With LDA, we obtain for tetragonal (P42/nmc) ZrO2 with Ba on 6.25% of the cation sites and compensating vacancies on 3.12% of the O sites (clamped to the polar phase's (001) plane at -2% biaxial strain, in its own lowest orientation, one quasi-random Zr30Ba2O62 cell) (remark: the same calculation in r2SCAN+rVV10 missed its lab check; the tetragonal cell is distorted, and is tetragonal only on average) an average low-frequency dielectric constant at constant strain of 35.4, an out-of-plane static permittivity at constant strain, with the four-fold axis perpendicular to the film of 27.2, a minimum principal static dielectric constant (clamped, constant strain) of 27.1, an intermediate principal value of the clamped static dielectric tensor of 35.8 and a largest principal static dielectric constant at fixed strain of 43.3.

With optB88-vdW//rev-vdW-DF2, we obtain for RhCl(PF3)2 on the (111) surface of rhodium (remark: the same calculation in rev-vdW-DF2 missed its lab check) an adsorption energy, with more negative values meaning stronger binding of -3.39 eV and a ΔEf (vs. Rh(s), HCl(g), HF(g), PH3(g), H2(g)) of -6.41 eV.

Calculations on the reaction O-H* + RuCpEt(CO)2 → O-Ru(C5H5)(CO)2* + C2H6 (RuCpEt(CO)2 = dicarbonyl(cyclopentadienyl)(ethyl)ruthenium) on β-Si3N4(0001) with 6.0 OH/nm² and 6.0 NH/nm² (1.50 nm² supercell, gas pressure 10 Pa) with transition-state theory on r²SCAN+rVV10 (remark: not checked against measurements; the slab has a lower form) yield an Arrhenius desorption energy E_des of the gaseous product, T = 250 °C of 0.17 eV, a log₁₀ of the Arrhenius prefactor for desorption of the gaseous reaction product, in s⁻¹, at 250 °C of 14.0 and a common logarithm of k_des in s⁻¹ for the volatile product at 250 °C of 12.4.

Calculations on an unsupported 8-cation-layer ZrO2 (100) slab cleaved from the tetragonal P42/nmc phase (1 O replaced with 1 NH per face per 37 Å² surface unit cell, indices based on a 3.6 × 3.6 × 5.2 Å unit cell) with r²SCAN+rVV10 (remark: not checked against measurements; it may have no barrier to the lower form; sensitive to the arrangement of H; only metastable; the k-mesh can miss a band edge) yield a χ (bulk CBM, two-surface average) of 1.97 eV.

Calculations on HCl/Si(100)-(2×1)-F (one F bonded to each dimer atom) (coverage 0.85 × 10¹⁴ cm⁻², molecular state) with HSE06-D3//r²SCAN+rVV10 (remark: not checked against measurements) yield an Ead (negative values indicate attraction to the surface) of -0.22 eV.

Calculations on gaseous CuF(OH) (name: fluoro(hydroxo)copper) with ωB97X-D3(BJ) yield a Cu–F separation of 1.735 Å, a Cu–O separation of 1.733 Å and an angle between the Cu–F and Cu–O bonds of 178 °.

Calculations on MgAl2Si2 (P-3m1) (r2SCAN structure) with HSE06 + Boltzmann transport with a constant relaxation time (remark: the same calculation in r2SCAN missed its lab check on Hall coefficients for a constant mean free path) yield an ordinary Hall coefficient for B ∥ a and ωcτ ≪ 1 at 295 K (RH < 0 for electrons) of -34.2 ×10⁻¹⁰ m³/C, a low-field ordinary RH (295 K, H ∥ c) of -64.4 ×10⁻¹⁰ m³/C and an ordinary RH at 295 K (low-field limit, directional average, negative if electron-like) of -44.2 ×10⁻¹⁰ m³/C.

With ωB97M-V/SMD//B3LYP-D4, we obtain for the cleavage of the Ge–O bond by aqueous F⁻ in the Ge(OH)3-OGeH3 cluster model of GeO2 (3 additional explicit H₂O, etchant at 1 mol L⁻¹, alternative pathway (associative) rather than the lowest found) (remark: this method missed its lab check) an overall free-energy barrier ΔG‡ (25 °C, largest climb from the reactants or any earlier minimum) of 76.1 kJ/mol.